Simulation summary

LaZn12 [I4/mmm] by r2SCAN meta-GGA -> bare intraband plasma frequency ħω_p 5.49 eV, lowest unscreened intraband plasma energy over electric-field directions 4.75 eV, lowest plasmon energy 12.32 eV, Q_LSP (−ε′/ε″) at 633 nm 0.26, solar absorptance αs (opaque) 30 %, visible light transmittance of a 10 nm film 10 %